DFT results

Mg2HfZrSb4 (magnesium hafnium zirconium antimonide) (No. 10) / SCAN+rVV10 / DOS near EF (about ±0.2 eV) 0.256 states/eV per atom
Sc2Te (scandium telluride) (No. 186) / r²SCAN / DOS near EF (about ±0.2 eV) 1.327 states/eV per atom
TiReSe4, sheet / PBEsol / DOS near EF (about ±0.2 eV) 0.433 states/eV per atom
intermetallic Co4CuSn5 (No. 123) / MS-PBEl / DOS near EF (about ±0.2 eV) 0.485 states/eV per atom / spin polarisation near the Fermi level -22.18 % / maximum site-projected spin moment 0.975 μB
W5Se2 (tungsten selenide) (No. 139) / rVV10 / DOS near EF (about ±0.2 eV) 0.561 states/eV per atom / GH 41.65 GPa / E_VRH 110.3 GPa / elastic stiffness c11 315.6 GPa / elastic stiffness c12 76.40 GPa / elastic stiffness c13 48.95 GPa
intermetallic Nb3Ga2 (No. 127), at the lattice parameters of Nb3Sn2 / TASK / DOS near EF (about ±0.2 eV) 0.435 states/eV per atom
V6CrRu (Cmmm), at 5 GPa / vdW-DF2 / DOS near EF (about ±0.2 eV) 1.010 states/eV per atom
intermetallic Ti2ZnGa3 (No. 65), uniaxial [100] strain of -1.5% / r²SCAN / DOS near EF (about ±0.2 eV) 0.401 states/eV per atom / strain-induced change in total energy 1.946 meV per atom / stress along the uniaxial loading direction (positive for tension) -2.695 GPa
intermetallic MgScIr4 (No. 216) / HSE06 / DOS near EF (about ±0.2 eV) 0.680 states/eV per atom
Sn2Cd3SeTe4 (No. 107) / rSCAN / DOS near EF (about ±0.2 eV) 0.172 states/eV per atom
hcp Ni (P63/mmc), +2.25% shear strain between [0001] and [1-100] / r²SCAN / DOS near EF (about ±0.2 eV) 1.514 states/eV per atom / Fermi-surface average of vF 2.699 10⁵ m/s / spin polarisation near the Fermi level -80.69 % / maximum site-projected spin moment 0.720 μB / strain-induced change in total energy 0.979 meV per atom / σ_shear 1.280 GPa; vs experimental value: unstrained Ni (fcc, Fm-3m): ordered moment 0.6 μB (for Ni, 0 K, neutron diffraction)
intermetallic TaCoPd6 (No. 187), at the lattice parameters of TaNbPd6 / PBEsol / DOS near EF (about ±0.2 eV) 0.843 states/eV per atom / spin polarisation near the Fermi level -55.31 % / maximum site-projected spin moment 2.138 μB
intermetallic PtCu3Al4 (No. 229) / PBEsol+SOC / DOS near EF (about ±0.2 eV) 0.214 states/eV per atom
intermetallic Nb2MoRu (No. 225) / SOGGA11 / DOS near EF (about ±0.2 eV) 0.562 states/eV per atom / GH 88.10 GPa / E_VRH 232.8 GPa / elastic stiffness c11 410.7 GPa / elastic stiffness c12 119.5 GPa / elastic stiffness c44 62.17 GPa
La4PSbAs2 (No. 65), -0.75% (001) biaxial strain / r²SCAN / DOS near EF (about ±0.2 eV) 0.056 states/eV per atom / strain-induced change in total energy 1.473 meV per atom / average in-plane stress (tensile positive) -1.001 GPa
intermetallic AuAg4CuSn4 (No. 6), at 4 GPa / SCAN / DOS near EF (about ±0.2 eV) 0.288 states/eV per atom